AuAgIn2O4 (P-6m2), at 4 GPa; r2SCAN; lattice constant a: 3.258 Å; lattice constant c: 12.47 Å; density: 8.672 g/cm³; mean distance to the nearest neighbour: 2.079 Å; mean distance from the Ag site to its 2 nearest neighbours: 2.065 Å
MgCd2Zn2S5 (Imm2), -1% equibiaxial strain in (001); HSE06; lattice constant a: 3.945 Å; lattice constant b: 3.946 Å; lattice constant c: 28.83 Å; density: 3.996 g/cm³; mean distance to the nearest neighbour: 2.428 Å; shortest distance from Cd to its first shell of neighbours: 2.524 Å
Mg6GeO8 (Fm-3m); r2SCAN; lattice constant a: 8.371 Å; density: 3.923 g/cm³; mean distance to the nearest neighbour: 2.007 Å; shortest distance from O to its first shell of neighbours: 1.909 Å; longest distance from O to its first shell of neighbours: 2.101 Å
Mg2LaPt2 (I4/mmm); r2SCAN; lattice constant a: 4.124 Å; lattice constant c: 12.42 Å; density: 9.081 g/cm³; mean distance to the nearest neighbour: 2.801 Å
zinc-blende BeO; r2SCAN; lattice constant a: 3.796 Å; density: 3.037 g/cm³; mean distance to the nearest neighbour: 1.644 Å; mean distance from O to its 4 nearest neighbours: 1.644 Å; vs measured: BeO (wurtzite, P63mc): density 3.01 g/cm³ (X-ray density)
ScInN2 (R3m); r2SCAN; lattice constant a: 3.506 Å; lattice constant c: 16.98 Å; density: 5.173 g/cm³; mean distance to the nearest neighbour: 2.117 Å; shortest distance from In to its first shell of neighbours: 2.165 Å; longest distance from In to its first shell of neighbours: 2.176 Å
Ta2NbAsP2 (Amm2); r2SCAN; lattice constant a: 3.356 Å; lattice constant b: 10.08 Å; lattice constant c: 5.813 Å; density: 9.993 g/cm³; mean distance to the nearest neighbour: 2.552 Å; shortest distance from P to its first shell of neighbours: 2.538 Å
BaMgS2 (Cmcm); HSE06; lattice constant a: 4.140 Å; lattice constant b: 14.14 Å; lattice constant c: 7.177 Å; density: 3.570 g/cm³; mean distance to the nearest neighbour: 2.622 Å
Hf2PdSb3 (P-4m2); r2SCAN; lattice constant a: 3.939 Å; lattice constant c: 8.557 Å; density: 10.37 g/cm³; mean distance to the nearest neighbour: 2.900 Å
CuTaO3 (C2/m); r2SCAN; lattice constant a: 9.524 Å; lattice constant b: 8.534 Å; lattice constant c: 6.763 Å; density: 7.069 g/cm³; mean distance to the nearest neighbour: 1.845 Å; β of the conventional cell: 90.19 °
YSc2InN4 (P4/mmm), -1% equibiaxial strain in (001); r2SCAN; lattice constant a: 4.612 Å; lattice constant c: 4.699 Å; density: 5.808 g/cm³; mean distance to the nearest neighbour: 2.306 Å; shortest distance from In to its first shell of neighbours: 2.306 Å; longest distance from In to its first shell of neighbours: 2.350 Å
InGaBP3 (P3m1), [0001] axis strained uniaxially by -1%; PBEsol; lattice constant a: 3.735 Å; lattice constant c: 9.275 Å; density: 4.271 g/cm³; mean distance to the nearest neighbour: 2.192 Å; shortest distance from B to its first shell of neighbours: 1.931 Å; longest distance from B to its first shell of neighbours: 1.931 Å
MgCd3Te4 (Amm2); r2SCAN; lattice constant a: 4.629 Å; lattice constant b: 9.244 Å; lattice constant c: 13.04 Å; density: 5.188 g/cm³; mean distance to the nearest neighbour: 2.820 Å
Ti2Co3NiAl6 (I4mm); r2SCAN; lattice constant a: 3.975 Å; lattice constant c: 19.61 Å; density: 5.287 g/cm³; mean distance to the nearest neighbour: 2.511 Å; shortest distance from Co to its first shell of neighbours: 2.443 Å; longest distance from Co to its first shell of neighbours: 2.465 Å
SrCaNBr (R3m); r2SCAN; lattice constant a: 3.820 Å; lattice constant c: 21.34 Å; density: 4.095 g/cm³; mean distance to the nearest neighbour: 2.678 Å
AlNbO4 (I-4m2); r2SCAN; lattice constant a: 3.803 Å; lattice constant c: 9.462 Å; density: 4.463 g/cm³; mean distance to the nearest neighbour: 1.924 Å; shortest distance from Al to its first shell of neighbours: 1.905 Å; longest distance from Al to its first shell of neighbours: 1.937 Å